Simulation summary

(10-12) Li2TiCl6 surface in No. 162 by r2SCAN+rVV10 => surface energy 0.19 J/m²
Y3BiO4Br4 in No. 99 by r2SCAN meta-GGA => ΔEf -2.73 eV per atom